Simulation summary

V6O7F5 [C2] by WC (remark: doubtful: it includes the strain energy of another functional's geometry) → total energy with respect to the Amm2 configuration with 62% unlike-atom pairs -64.39 meV atom⁻¹